Within vdW-DF-cx, Sb1 Te4 Y2 (space group R-3m) is found to have a D_calc of 5.74 g cm⁻³, an E_compound − E_competing phases of 243 meV atom⁻¹ and an electronic DOS g(E_F) of 0.69 per eV per atom.

Within r²SCAN+rVV10, As3 Cs3 Cu1 Na1 Si1 (space group P-6) is found to have a D_calc of 4.41 g cm⁻³, an E_compound − E_competing phases of 84 meV atom⁻¹ and a cohesive energy of 2.87 eV per atom.

Within DFT (r2SCAN), Cs3 Cu1 I2 Te2 Zn1 (space group I-4m2) is found to have a D_calc of 5.05 g cm⁻³, an E_compound − E_competing phases of 23 meV atom⁻¹ and a cohesive energy of 2.76 eV per atom.

Ga2 Li1 Nb1 (space group P4/mmm) was studied in DFT (r2SCAN), where its D_calc equals 6.61 g cm⁻³, its E_compound − E_competing phases equals 61 meV atom⁻¹, its cohesive energy equals 3.76 eV per atom and its electronic DOS g(E_F) equals 0.23 per eV per atom.